Calculated properties

a (10-10)-oriented rhombohedral NiMn surface (R-3m) (6.3-Å-thick slab) was studied in PBEsol (remark: doubtful), where its DOS within ~0.2 eV of EF equals 1.739 states/eV per atom.